First-principles data

Within PW6B95-D3(BJ)//ωB97X-D3(BJ), the reactant complex of the gas-phase reaction Hf(CH3O)(MeCp)2(CH3) + Si(OH)(NH2)3 → Hf(OSi(NH2)3)(MeCp)2(CH3) + CH3OH (singlet; second reactant: a molecular model of a silanol on nitride; surface modeled: silicon nitride) (remark: not checked against measurements) is found to have an enthalpy at 298 K with respect to the infinitely separated reactants of -39.4 kJ/mol.
An In atom (bonded to 5 O; to 6 O without the defect; 3.80 Å from the defect) at interstitial H (charge +1; as a hydroxyl; nearest metals Zn at 2.6 Å, Zn at 2.6 Å, In at 2.8 Å, In at 2.9 Å and Ga at 3.2 Å) in low-density a-InGaZnO4 model with ρ = 5.24 g·cm⁻³ was studied in LAK on r²SCAN geometries (remark: such values missed their lab check, which had only other elements; a learned potential made the glass), where its ¹¹⁵In nuclear quadrupole coupling constant (C_Q) equals 355 MHz.
Within LC-ωPBE-D3(BJ)/SMD//B3LYP-D4, the breaking of the silicon-silicon bond in Si(SiH3)(OH)2-SiH3 (a molecular model of silicon) by the HF2⁻ ion in water (with 3 extra explicit water molecules and 1 M etchant, via an associative route) (remark: this method missed its lab check; the change with temperature is unreliable) is found to have a common logarithm of the transition-state theory (TST) rate per bond per second in 1 molar etchant at 80 °C of 0.8.
Within r²SCAN+rVV10, a shorted capacitor of polar (Pca21) Hf0.5Zr0.5O2 (001) between Ti-ended TiN(111) electrodes (8 cation planes thick, ordered alloy, rock-salt TiN strained to fit the film, abrupt single-domain model, polarization counted from cubic fluorite, polarized from bottom to top, with one O moved from the film's outermost layer into the electrode at the bottom interface, one per 79 Å², neutral cell, planes counted from the interface that the polarization points away from) (remark: not checked against measurements; an electrode reconstructed; the vacancy moved or changed its form; the defect is spread over several sites; the film became distorted at an interface) is found to have a Fermi-level density of states of cation layer 1 of 0.21 per eV per cation, a Fermi-level density of states of cation layer 2 of 0.012 per eV per cation, a Fermi-level density of states of cation layer 3 of 0.0017 per eV per cation, a Fermi-level density of states of cation layer 4 of 0.00029 per eV per cation, a Fermi-level density of states of cation layer 5 of 0.0011 per eV per cation and a Fermi-level density of states of cation layer 6 of 0.015 per eV per cation.
the second intermediate in the aqueous oxidation of the Si-H bond of SiHF2-H by HO2⁻ (3 further explicit waters, etchant at 1 mol/L, multistep oxidation; at this point: adduct) was studied in ωB97M-V/SMD//B3LYP-D4, where its Wiberg bond index (WBI) for the Si-H bond to the departing group equals 0.86, its IAO charge on the central Si atom equals 1.46 e, its charge of the departing H atom in the intrinsic atomic orbital basis equals -0.23 e and its Wiberg bond index of the newly formed Si–O bond equals 0.41.
gaseous RhCl2⁻ (triplet, anion of: rhodium dichloride) was studied in PBE0-D3(BJ)//ωB97X-D3(BJ) (remark: the singlet is spin-contaminated, so the true gap is probably about twice this), where its ΔE_elec(singlet − triplet) equals 0.41 eV.
Within non-spin-polarized r²SCAN+rVV10//rev-vdW-DF2, the reaction NiCl* → Ni* + Cl* on δ-Ni2Si(100) (remark: the same calculation in rev-vdW-DF2 missed its lab check; these minima needn't be the lowest) is found to have a forward E_b with the local minimum just ahead of the TS on the path as initial state of 0.345 eV and a reverse barrier from the local minimum just after the transition state of 0.011 eV.
Va_Si in tetragonal Mo5 Si3 [I4/mcm] was studied in GGA-PBEsol (remark: the same calculation in r2SCAN missed its lab check on diffusion in compounds; a lower path may exist), where its activation energy for migration within the ab plane equals 5.73 eV and its activation enthalpy of diffusion perpendicular to c, ΔH_f + ΔH_m, at stoichiometry and 300 °C equals 7.41 eV.
Within ωB97M-V//ωB97X-D3(BJ), the gas-phase dissociation InBr3(NHMe2) → InBr3 + HNMe2 (remark: not checked against measurements) is found to have a bond cleavage energy at 0 K of 1.44 eV.
A Zn atom (neighbours O at 1.90, 1.98 and 2.15 Å; H at 1.62 Å; nearest metal Ga at 2.63 Å; 1.62 Å from the defect) at an O vacancy holding one H (charge -1; as H on metal; the missing O was bonded to 2 In, 1 Ga and 1 Zn; nearest metals In at 2.1 Å, Zn at 2.1 Å, Ga at 2.1 Å, In at 2.2 Å and Zn at 3.3 Å) in a-In–Ga–Zn–O with cation ratio In:Ga:Zn = 2:1:3 was studied in LAK on r²SCAN geometries (remark: such values missed their lab check; a learned potential made the glass; metals trap two of the electrons, and in HSE06 such forms are almost never as stable as charge +1; includes a lasting rearrangement of the glass), where its C_Q(⁶⁷Zn) equals 27.3 MHz and its EFG tensor asymmetry equals 0.49.
Within r²SCAN+rVV10 + transition-state theory with a kT/h prefactor, a •N≡Ga3 center near the SiO2 interface with polar GaN surfaces (1.0 Å into the GaN from interface 2, the N face, (000-1), of GaN against SiO2, total charge 0, reaction: N• + H2 → N-H + H) (remark: one path at one site in one model; the products have a lower arrangement; not checked against measurements) is found to have a zero-point-corrected log10 of the reverse reaction rate in s⁻¹ at 125 °C of 2.0 and a zero-point-corrected log10 of the reverse reaction rate in s⁻¹ at 400 °C of 6.7.
The reaction H* + H* → H2(g) (recombinative desorption) at the two atoms of the upper terrace's last dimer (Si-H and Ge-H) on otherwise clean Si(001)-(2×1) with rebonded SB step edges (in-plane supercell area 4.73 nm²) was studied in RPBE//r²SCAN+rVV10 (remark: not checked against measurements; other bonds change too; the steps were kept buckled, though a level form with spins is lower in some methods), where its reaction energy to the separated products equals 1.13 eV.